Q: What does r²SCAN+rVV10 give for the reaction MeOH → OMe* + H* (dissociative adsorption) on clean RuO$_2$(110) (1.18 nm² cell) (remark: r2SCAN+rVV10's magnetism here may be an artefact)?
A: The transition-state interatomic distance of the H–O bond broken in the reaction is 1.19 angstrom and the lower bound on the imaginary frequency of the transition state is 1009 cm⁻¹.

Task: estimate the r²SCAN+rVV10 result for the reaction O-H* + Zr(MeCp)2Me(OMe) → O-Zr(MeCp)2Me* + MeOH (first ligand exchange) on hydroxylated monoclinic ZrO2(-111), with 4.5 bridging OH per nm² (1.33 nm² cell).
Answer: saddle-point distance R(H···O) of the bond formed in the reaction 1.15 angstrom, saddle-point distance R(Zr···O) of the bond formed in the reaction 2.11 angstrom, saddle-point distance R(O···H) of the bond broken in the reaction 1.26 angstrom, saddle-point distance R(Zr···O) of the bond broken in the reaction 2.46 angstrom and lower bound on the imaginary frequency of the transition state 668 cm⁻¹

Task: estimate the r²SCAN+rVV10 result for the reaction O-Si(OEt)3* + H2 → O-SiH(OEt)2* + EtOH (co-reactant's ligand exchange; following O-H* + Si(OEt)4 → O-Si(OEt)3* + EtOH; the grafted Si is bonded to one O of the surface) on α-cristobalite SiO$_2$(101) slab with 4.9 single Si–OH groups per square nanometer of surface (1.63 nm² cell).
Answer: saddle-point distance R(H···O) of the bond formed in the reaction 1.12 angstrom, saddle-point distance R(Si···H) of the bond formed in the reaction 1.75 angstrom, H-H distance at the transition state (a bond that the reaction breaks) 1.15 Å, saddle-point distance R(Si···O) of the bond broken in the reaction 1.76 angstrom and lower bound on the imaginary frequency of the transition state 1160 cm⁻¹